Calculated properties

crystal; system; functional; remark; result
substrate-free HfO2 film 6 cation layers thick, cut parallel to the (101) plane of the tetragonal P42/nmc crystal; indexed on a 3.6 × 3.6 × 5.2 Å cell, 1×2 cell, bare, doped with 2 Al for Hf and 1 O vacancy per 89 Å² cell, dopants in the second cation layer; PBEsol on r²SCAN+rVV10 geometries; "not checked against measurements; the doped film is only metastable"; "Al incorporation energy with corundum as the source and monoclinic HfO2 as the sink 0.263 eV per Al; doping-induced change in the vacuum level difference (dopant-side surface minus opposite surface) -0.74 eV"
free-standing ZrO2 slab (parent phase: polar orthorhombic Pca21, orientation: (100), cation layers: 6); aluminum substituted for zirconium in the outermost cation layer, 2 Al and 1 oxygen vacancy per 51 Å² (1×2) cell, bare surfaces, polar axis along c; LDA on r²SCAN+rVV10 geometries; not checked against measurements; "Al incorporation energy with corundum as the source and monoclinic ZrO2 as the sink 0.074 eV per Al; doping-induced change in the vacuum level difference (dopant-side surface minus opposite surface) 0.47 eV"